HfZrO4 (Pc), Ta on Hf's site next to a vacancy of Zr, polar orthorhombic phase, Hf and Zr in alternate (001) planes, charge -3, atom: Ta with 7 O at 1.83 to 2.24 Å, part of the defect; r2SCAN ΔSCF (remark: such values missed their lab check, which had only other elements; the frozen core may make Ta's shifts 10 to 20% too large); Ta 4f core-level binding energy shift relative to substitutional Ta on the Hf site in charge state +1: -0.85 eV; initial-state component of the Ta 4f XPS chemical shift, referenced to tantalum substituting for hafnium in the +1 charge state: -0.89 eV; core-hole screening contribution to the Ta 4f binding-energy shift with respect to substitutional Ta_Hf with charge +1: 0.04 eV